{"compound": "F-covered Si(100)-p(2×1) with all dimers doubly occupied (one F per dimer Si)", "system": "Si atom (in H2ISi; bonded to 2 H and I, and to F of the surface) of reacted SiH2I2 (split into FH2ISi (with F from the slab, with no bond to the surface) and I (on Si)), surface coverage 0.85 nm⁻²", "method": "r²SCAN+rVV10", "remark": "other products may be lower", "bond distance R(Si–H) [Å]": 1.47, "bond distance R(Si–I) [Å]": 2.43, "d(Si–F_surf) [Å]": 1.61, "Δz above the uppermost heavy atom of the adsorbate-free surface [Å]": 1.5}
{"compound": "clean NiSi(010) slab (Miller indices referred to the Pnma cell with b shortest)", "system": "surface Si atom (bonded to H, 4 Ni and Si; 0.1 Å above the adsorbate-free surface's top heavy atom) beside intact adsorbed AlHMe2, surface coverage 0.89 nm⁻²", "method": "r²SCAN+rVV10", "remark": "the thin slab distorts; the surface is metastable, as it has a lower form; partly dissociated, with a bond stretched by over 18%; at best metastable, as a reacted form is lower", "bond distance R(Si–H) [Å]": 1.55, "shortest Si–Ni bond length [Å]": 2.26, "largest bonded Si–Ni distance [Å]": 2.43, "interatomic distance between bonded Si atoms [Å]": 2.46}
{"compound": "bare monoclinic ZrO2(-111)", "system": "Si atom (bonded to H and 3 N, and to O of the surface) of intact adsorbed SiH(NMe2)3, coverage 0.75 per nm²", "method": "r²SCAN+rVV10", "bond distance R(Si–H) [Å]": 1.50, "shortest Si–N bond length [Å]": 1.73, "largest bonded Si–N distance [Å]": 2.00, "d(Si–O_surf) [Å]": 1.70, "Δz above the uppermost heavy atom of the adsorbate-free surface [Å]": 1.5}